DFT results

Crystal	Space group	System	Theory	Remark	Average DOS within approximately ±0.2 eV of the Fermi level [states/eV per atom]
SnSi2CGe2	Imm2	-	LDA	doubtful	0.023
gamma-TiAl	P4/mmm	(110) surface, 6.0 Å film	PBEsol	-	1.223